Computed values

Formula, System, Functional, Remark, Result
"Zn–Se pair (neutral atoms, isolated)", "lowest electronic state found, head-on collision, by centre-of-mass energy", scalar-relativistic CCSD(T), not checked against measurements, r_min(E = 1 eV) 1.778 Å; r_min(E = 3 eV) 1.670 Å; r_min(E = 10 eV) 1.482 Å; r_min(E = 30 eV) 1.260 Å; r_min(E = 100 eV) 1.006 Å; r_min(E = 300 eV) 0.799 Å
"Cd–Pt pair (neutral atoms, isolated)", "lowest electronic state found, head-on collision, by centre-of-mass energy", scalar-relativistic LDA, not checked against measurements, r_min(E = 300 eV) 0.992 Å; r_min(E = 1000 eV) 0.747 Å; r_min(E = 3000 eV) 0.551 Å